Ti3Au4Al (space group I4/mmm) by r2SCAN -> Re(ε) at 633 nm -2.0, imaginary permittivity ε″ at 633 nm 17